DFT (r2SCAN) run on NbAu3Zn2 in P4/mmm finished: width of hyperbolic range = 0.00 eV, mean interband ε2 from 800 to 2500 nm = 43
DFT (r2SCAN) run on LaNi4Rh in Cmmm finished: width of hyperbolic range = 0.00 eV, mean interband ε2 from 800 to 2500 nm = 43
DFT (r2SCAN) run on Ca3Pd2Zn3 in Cmcm finished: width of hyperbolic range = 0.00 eV, mean interband ε2 from 800 to 2500 nm = 42
DFT (r2SCAN) run on Zr5Ni2Pt intermetallic in #140 finished: width of hyperbolic range = 0.00 eV, mean interband ε2 from 800 to 2500 nm = 55
DFT (r2SCAN) run on titanium bismuth arsenide Ti6Bi2As in #189 finished: width of hyperbolic range = 0.00 eV, mean interband ε2 from 800 to 2500 nm = 39
DFT (r2SCAN) run on Sc6Ni5Ag intermetallic in #65 finished: width of hyperbolic range = 0.00 eV, mean interband ε2 from 800 to 2500 nm = 11
DFT (r2SCAN) run on MgIn12Sn3 intermetallic in #123 finished: width of hyperbolic range = 0.00 eV, mean interband ε2 from 800 to 2500 nm = 78
DFT (r2SCAN) run on iron cobalt germanide Fe3Co3Ge2 in #47 finished: width of hyperbolic range = 0.00 eV, mean interband ε2 from 800 to 2500 nm = 36
DFT (r2SCAN) run on Mg2Cu2Ga intermetallic in #71 finished: width of hyperbolic range = 0.00 eV, mean interband ε2 from 800 to 2500 nm = 40
DFT (r2SCAN) run on zirconium silver carbide Zr2AgC in #166 finished: width of hyperbolic range = 0.00 eV, mean interband ε2 from 800 to 2500 nm = 34
DFT (r2SCAN) run on Sc3PSe2 in #71 finished: width of hyperbolic range = 0.00 eV, mean interband ε2 from 800 to 2500 nm = 9.0
DFT (r2SCAN) run on Mg6AgZn2 intermetallic in #164 finished: width of hyperbolic range = 0.00 eV, mean interband ε2 from 800 to 2500 nm = 66